DFT results

We ran r2SCAN ΔSCF on r2SCAN+rVV10 geometries on a surface Ir atom (bonded to H and 9 Ir, and to Si of the adsorbate; 0.1 Å above the adsorbate-free surface's top heavy atom; one of 2 alike) beside reacted SiH2Cl2 (split into Cl2Si (on Ir) and 2 × H (on Ir)) on bare Ir(111) slab (at a coverage of 0.98/nm²) (remark: its lab check passed, but had no case like this; other products may be lower) and found that its core-level Ir 4f7/2 binding energy (from the Fermi level, calibrated to one measured line) is 60.62 eV, its core-level Ir 4f7/2 binding-energy shift (relative to the substrate's own line) is -0.19 eV, its initial-state part of the Ir 4f7/2 shift (relative to the substrate's own line) is -0.43 eV and its final-state (screening) part of the Ir 4f7/2 shift (relative to the substrate's own line) is 0.24 eV.